Computed values

Compound, Space group, System, Theory, Remark, Result
Ta4WC2N3, P3m1, "neutral vacancy on the N sublattice (V_{N}) (site 1 of 3), cell size N_atoms = 40", DFT-r2SCAN, -, average displacement of first-nearest-neighbor atoms away from the defect site 0.022 Å; maximum host-atom displacement 0.025 Å
MoW2VSe5Te3, Pm, -, r²SCAN-L, -, density of states within about 0.4 eV of the Fermi energy 0.415 states/eV per atom
LaScAu4In2 intermetallic, R-3m, -, DFT-r2SCAN, -, cell length a 4.810 Å; c lattice constant 25.67 Å
zirconium titanium tin sulfide (ZrTi2SnS8), P2/m, "neutral vacancy on the S sublattice (V_{S}) (site 3 of 4), cell size N_atoms = 24", r²SCAN+D3(BJ), -, average displacement of first-nearest-neighbor atoms away from the defect site -0.061 Å; maximum host-atom displacement 0.309 Å
CaSc2Zn9 intermetallic, C2/m, "(100) slab, 12.8 Å thick film", HISS, doubtful: it includes the strain energy of another functional's geometry, surface energy 1.29 J m⁻²
lithium gallium germanide (Li2Ga22Ge3), P1, two widely spaced dopants, DFT-r2SCAN, doubtful: it includes the strain energy of another functional's geometry, E_int of the pair (< 0 for attraction) -0.282 eV
magnesium beryllium carbide (Mg7BeC16), Immm, middle one of the dopant pairs, HISS, doubtful: it includes the strain energy of another functional's geometry, E_int of the pair (< 0 for attraction) -0.290 eV
Au13Cu2 intermetallic, P-1, -, r²SCAN+SOC, -, density of states within about 0.4 eV of the Fermi energy 0.291 states/eV per atom
BeO (beryllium oxide), P42/mnm, "Br replacing O (Br_{O}), 1 of 32 replaced", DFT (LDA), doubtful: it includes the strain energy of another functional's geometry, substitution energy 11.51 eV
InGaAl2Se6, Cm, -, rev-vdW-DF2, -, formation energy per atom -0.65 eV per atom
BiInO3 (bismuth indate), R3c, "(11-20) slab, 11.7 Å thick film", DFT-PBEsol, -, ionization energy 5.91 eV
Ti2WCu, P4/mmm, "(110) surface, 8.9 Å film", DFT-r2SCAN, -, surface energy 2.33 J m⁻²
chromium gallium titanium selenide (Cr3GaTiSe8), R3m, "neutral Se self-interstitial (Se_{i}), cell size N_atoms = 26", r²SCAN+rVV10, -, total spin moment ms of the cell 17.99 μB; highest spin moment of any atom 3.012 μB
Ni3Ga2Al, P4/mmm, "(110) surface, 8.1 Å film", DFT-HSE06, -, calculated Eg 0.00 eV
Ti5Ta intermetallic, P-62m, -, EAM (force field), without LO-TO splitting, highest optical phonon frequency at Γ 278 cm⁻¹
calcium lanthanum indium selenide (Ca2LaInSe4), P2/m, -, DFT-r2SCAN, -, average volume per atom 28.6 Å³ per atom
Ba4SbI5, C2/m, "(010) slab, 10.1 Å thick film", HSE12, -, calculated min. direct gap 2.111 eV
Cd2SnS2Se, P3m1, "(11-20) slab, 4.0 Å thick film", PET-OMat-S (machine-learned potential), -, surface energy 0.10 J m⁻²
Co2Pd2Ni5 intermetallic, C2/m, -, DFT-HSE06, doubtful: it relaxed to a cell whose proportions differ from the given one's by over 8%, density of states within about 0.4 eV of the Fermi energy 0.273 states/eV per atom; spin polarisation near the Fermi level -20.15 %; highest spin moment of any atom 2.349 μB
Tl2ReCl2Br4, C2/m, "(110) slab, 5.7 Å thick film", DFT-r2SCAN, not the ground state, electron affinity 4.58 eV
magnesium vanadium oxide (MgVO3), Cmcm, -, DFT-PBEsol, -, highest spin moment of any atom 0.992 μB
ordered HfZrMo0.5W0.5Ir, P-4m2, -, DFT-PBEsol, -, average volume per atom 17.3 Å³ per atom
GaS (gallium(II) sulfide), R-3m, "Fe replacing S (Fe_{S}), 1 of 26 replaced", rVV10, -, substitution energy 4.09 eV
LaY2RhPd2Sn3, Amm2, "(010) surface, 12.9 Å film", HSE03, doubtful: it includes the strain energy of another functional's geometry, surface energy 1.24 J m⁻²